| Crystal | Symmetry | Functional | Hyperbolic window width ΔE [eV] | CIELAB chroma C*ab | L* | CIELAB a* | b* | Lowest of the three principal plasma energies [eV] |
|---|---|---|---|---|---|---|---|---|
| CaPd2Tl | Fm-3m | r2SCAN | 0.00 | 13 | 77 | 8 | 10 | 6.42 |